Computed values

Compound, Case, Functional, N-Si distance in the transition state (breaking bond) [Å], Magnitude of the transition state's imaginary frequency (rigid slab) [cm-1], Net Bader charge on the adsorbate in the transition state [e], Zero-point correction to the forward barrier [eV]
the reaction SiBr2N(CH3)2* → N(CH3)2* + SiBr2* on Si-terminated tetragonal WSi2(112), -, rev-vdW-DF2, 2.69, 27, -0.70, -0.05
the reaction SiI2N(C(CH3)(NCH3))(CH3)* → Me-amd* + SiI2* on Si-terminated IrSi(011) (axes b < a < c), "Me-amd: N,N'-dimethylacetamidinate", rev-vdW-DF2, 2.12, 30, -0.10, -0.01
the reaction SiH2N(C(CH3)(NCH3))(CH3)* → Me-amd* + SiH2* on Ru(0001), "Me-amd: N,N'-dimethylacetamidinate", rev-vdW-DF2, 2.41, 127, 0.03, -0.04
elementary step SiBr2N(CH3)2* + * → N(CH3)2* + SiBr2* on Si-terminated Mo3Si(110), -, rev-vdW-DF2, 2.77, 117, -0.88, -0.06